{"formula": "CaGe", "sg": "Cmcm", "case": "(001) surface, 15.7 Å film", "xc": "SevenNet-0 (machine-learned potential)", "surface energy per unit area [J m-2]": 0.68}
{"formula": "CuCoFe2(110) surface", "sg": "#47", "case": "6.0 Å slab", "xc": "DFT (LDA)", "surface energy per unit area [J m-2]": 2.64}
{"formula": "GaInSb2(100) surface", "sg": "#31", "case": "6.7 Å slab", "xc": "DFT (PBEsol)", "surface energy per unit area [J m-2]": 0.50}
{"formula": "MoWSi4(010) surface", "sg": "#11", "case": "4.6 Å slab", "xc": "DFT (r2SCAN)", "remark": "doubtful: it includes the strain energy of another functional's geometry", "surface energy per unit area [J m-2]": 2.30}
{"formula": "VNb(100) surface", "sg": "#65", "case": "6.4 Å slab", "xc": "DFT (PBE)", "surface energy per unit area [J m-2]": 2.45}
{"formula": "SiTe2", "sg": "I-42d", "case": "(110) surface, 11.1 Å film", "xc": "DFT (PBEsol)", "surface energy per unit area [J m-2]": 0.47}
{"formula": "rocksalt YN(001) surface", "sg": "#225", "case": "12.1 Å slab", "xc": "MACE-MPA-0+D3(BJ) (machine-learned potential)", "surface energy per unit area [J m-2]": 1.52}
{"formula": "Li3PS2Se2(110) surface", "sg": "#42", "case": "14.4 Å slab", "xc": "PET-OMAD-S (machine-learned potential)", "surface energy per unit area [J m-2]": 0.32}
{"formula": "wurtzite GaP", "sg": "P63mc", "case": "(11-20) surface, 3.9 Å film", "xc": "MS2", "remark": "doubtful: it includes the strain energy of another functional's geometry", "surface energy per unit area [J m-2]": 0.66, "experimental value": "GaP (zinc-blende, F-43m): surface energy = 1.9 J/m² ((110) face)"}
{"formula": "RhGe(001) surface", "sg": "#62", "case": "13.0 Å slab", "xc": "PET-OMat-S (machine-learned potential)", "surface energy per unit area [J m-2]": 1.38}
{"formula": "SnS2", "sg": "Fd-3m", "case": "(001) surface, 10.4 Å film", "xc": "DFT (PBE)", "remark": "doubtful: it includes the strain energy of another functional's geometry", "surface energy per unit area [J m-2]": 0.36}
{"formula": "KNi2Se2", "sg": "I4/mmm", "case": "(101) surface, 11.1 Å film", "xc": "PET-OMat-S (machine-learned potential)", "surface energy per unit area [J m-2]": 0.30}